{"formula": "rhombohedral Cd₂InBiO₆", "sg": "#146", "xc": "PBE0+SOC", "compression modulus [GPa]": 152}
{"formula": "AlB2P2Sb", "sg": "P3m1", "xc": "PET-OMat-S (machine-learned potential)", "compression modulus [GPa]": 100}
{"formula": "rhombohedral ordered Sn₀.₁₂₅Si₀.₈₇₅", "sg": "#146", "xc": "PBEsol", "compression modulus [GPa]": 77}
{"formula": "rhombohedral Ba₂AuO₂F", "sg": "#166", "xc": "r²SCAN", "compression modulus [GPa]": 47}
{"formula": "trigonal KPS₂", "sg": "#164", "xc": "PET-OMat-S+D3(BJ) (machine-learned potential)", "compression modulus [GPa]": 51}
{"formula": "monoclinic BaSrCaS₃", "sg": "#12", "xc": "MACE-MPA-0+D3(BJ) (machine-learned potential)", "compression modulus [GPa]": 50}
{"formula": "rhombohedral Y₂AlC", "sg": "#166", "xc": "PET-OMat-S (machine-learned potential)", "compression modulus [GPa]": 61}
{"formula": "TiZr2Ru", "sg": "I4/mmm", "xc": "PBEsol", "compression modulus [GPa]": 136}
{"formula": "BaCaBiPO6", "sg": "R3", "xc": "PBEsol", "compression modulus [GPa]": 136}
{"formula": "orthorhombic Sr₂Zn₃O₅", "sg": "#71", "xc": "PET-OMat-S (machine-learned potential)", "compression modulus [GPa]": 105}
{"formula": "MgZn3Cl8", "sg": "C2", "xc": "PBEsol", "compression modulus [GPa]": 6}
{"formula": "orthorhombic MgPd₅", "sg": "#65", "xc": "PBEsol", "compression modulus [GPa]": 168}
{"formula": "TiV2C", "sg": "Cmcm", "xc": "SevenNet-l3i5 (machine-learned potential)", "remark": "doubtful: it relaxed to a cell whose proportions differ from the given one's by over 8%", "compression modulus [GPa]": 213}
{"formula": "orthorhombic Bi₂SO₆", "sg": "#68", "xc": "PBEsol", "compression modulus [GPa]": 115}
{"formula": "orthorhombic Rb₂PdF₃Br", "sg": "#38", "xc": "PBEsol", "compression modulus [GPa]": 18}
{"formula": "cubic KBaBi", "sg": "#216", "xc": "PBEsol", "compression modulus [GPa]": 19}